SevenNet-l3i5 (machine-learned potential) gives Be2Si [Fm-3m] (-0.5% biaxial strain in the (001) plane) a strain-induced change in total energy of 0.100 meV per atom and a direction-averaged in-plane stress σip (positive for tension) of -0.259 GPa. PBE+D3(BJ) predicts that CuSbPCl [P3m1] (-1.5% biaxial strain in the (0001) plane) has a strain-induced change in total energy of 3.301 meV per atom. r2SCAN predicts that monoclinic scandium indium aluminum nitride Sc3InAlN5 [Cm, monoclinic] (+3.6% (100) biaxial strain, out-of-plane dimension fixed) (remark: doubtful) has a strain-induced change in total energy of 41.64 meV per atom. GFN1-xTB (tight binding) gives monoclinic ordered Sn0.25Si0.25Ge0.5 [C2/m, monoclinic] (+2% (001) biaxial strain, out-of-plane dimension fixed) a strain-induced change in total energy of 9.445 meV per atom and a direction-averaged in-plane stress σip (positive for tension) of 2.878 GPa. LDA gives hexagonal TiGeC2 [P63mc, hexagonal] (-0.8% equibiaxial strain in (0001)) a strain-induced change in total energy of 2.105 meV per atom and a direction-averaged in-plane stress σip (positive for tension) of -3.234 GPa. PBEsol predicts that AlBN2 [R3m] (-1% biaxial strain in the (0001) plane) has a strain-induced change in total energy of 3.135 meV per atom and a direction-averaged in-plane stress σip (positive for tension) of -6.022 GPa. PET-OMAD-S (machine-learned potential) predicts that a sheet of W2S3Se (-1% biaxial strain in its plane) has a strain-induced change in total energy of 3.294 meV per atom and a mean normal membrane stress (tension positive) of -1.864 N/m. optB88-vdW gives Cd4SSeTe2 [P3m1] (-1% uniaxial strain along [0001]) a strain-induced change in total energy of 0.451 meV per atom and a uniaxial stress (tension positive) of -0.462 GPa. PET-OMat-S (machine-learned potential) gives Cd8Se5Te3 [P3m1] (-2% biaxial strain in the (0001) plane) a strain-induced change in total energy of 5.768 meV per atom and a direction-averaged in-plane stress σip (positive for tension) of -1.451 GPa. LDA gives ZrS2 [P-3m1] (-2.25% biaxial strain in the (0001) plane) (remark: doubtful: it includes the strain energy of another functional's geometry) a strain-induced change in total energy of 0.834 meV per atom. PBEsol gives tetragonal potassium lithium telluride KLiTe [P4/nmm, tetragonal] (+3% equibiaxial strain in (001)) a strain-induced change in total energy of 5.483 meV per atom and a direction-averaged in-plane stress σip (positive for tension) of 1.008 GPa. MACE-MPA-0 (machine-learned potential) gives calcite-type ZnCO3 (+0.8% equibiaxial strain in (0001)) a strain-induced change in total energy of 0.989 meV per atom and a direction-averaged in-plane stress σip (positive for tension) of 1.993 GPa.